Calculated properties

| crystal | functional | remark | valence offset (film less substrate) [eV] | conduction offset (film less substrate) [eV] |
|---|---|---|---|---|
| rhombohedral RbNdO2 (10-14)/cubic gallium nitride (110) interface | r2SCAN+rVV10 with HSE06 band edges | 4f levels left out | -0.455 | 1.33 |
| orthorhombic ScAlN2 (110) [wurtzite (10-10)]/orthorhombic strontium yttrium oxide (001) interface, fit 2 | r2SCAN+rVV10 with HSE06 band edges | - | 1.09 | 0.00321 |